Computed values

## tetragonal Fe4Ir (space group I4/m, no. 87), [110] axis strained by +3%, remaining dimensions unchanged
r2SCAN meta-GGA results
remark: without LO-TO splitting
top zone-centre optical mode: 289 cm^-1